Calculated properties

When a surface Ga atom (bonded to H and 3 O; 1.8 Å below the adsorbate-free surface's top heavy atom) beside reacted SiH4 (split into SiH3 (on O) and H (on Ga)) on bare amorphous InGaZnO4 substrate (coverage 0.86 per nm²) is calculated with r2SCAN+rVV10 (remark: one small patch, and a learned potential made the glass; other products may be lower), the r(Ga-H) is 1.53 Å, the length of the shortest gallium–oxygen bond is 1.85 Å and the largest bond length d(Ga–O) is 1.90 Å.